With hybrid DFT (HSE06), we obtain for the (010) surface of ScInN2 (space group C2/m) (8.1 Å film) a calculated energy gap of 0.59 eV.
With DFT (PBEsol), we obtain for a (100)-oriented surface of LiBiSeTe (space group #31) (thickness t = 4.4 Å) an electron affinity (EA) of 3.66 eV.
Calculations on a 2D sheet of CdMnBrCl<sub>3</sub> with DFT (PBEsol) yield a magnetic moment per atom of 0.83 μB/atom.
Calculations on Pb substituting for In (site 1 of 2) in InGa2N3 (space group P3m1) (1 in 6) with MACE-MPA-0 (machine-learned potential) yield a substitution energy of 1.86 eV.